Simulation summary

According to HSE06, a phosphorus-for-silicon substitution adjacent to a native carbon interstitial in 4H-SiC (space group P6_3mc) (ground-state configuration in each charge state) (remark: not checked against measurements) has a variation in defect formation energy with Fermi level at the top of the valence band, charge state -1, isotropic volume change of -1.5% of 222 meV, a variation in defect formation energy with Fermi level at the top of the valence band, charge state -1, isotropic volume change of +1.5% of -218 meV, a strain-induced shift in formation energy under -2% in-plane biaxial strain on (001), q = -1, E_F = E_VBM of 639 meV, a strain-induced shift in formation energy under +2% in-plane biaxial strain on (001), q = -1, E_F = E_VBM of -851 meV, a strain-induced shift in formation energy for the lowest-energy defect orientation, uniaxial stress along [100], -1% strain, q = -1, E_F = E_VBM of -122 meV and a strain-induced shift in formation energy for the lowest-energy defect orientation, uniaxial stress along [100], +1% strain, q = -1, E_F = E_VBM of -287 meV.